Simulation summary

## LuSb5TeO12 (P1)
r2SCAN+rVV10 results
remark: doubtful: it includes the strain energy of another functional's geometry
energy of mixing from Sb6TeO12 and Lu6TeO12 in the R-3 structure: 24.66 meV/atom